[r²SCAN] Cu substituting for Ni at the Σ7 (321)[-111] symmetric tilt grain boundary in CsCl-type NiAl, 3.26 solute atoms per nm²: closest Cu-Al approach = 2.42 Å, closest Cu-Ni approach = 2.58 Å, Bader partial charge on the Cu solute = -1.01 e, increase in normal expansion over the pure, solute-free grain boundary = 0.10 Å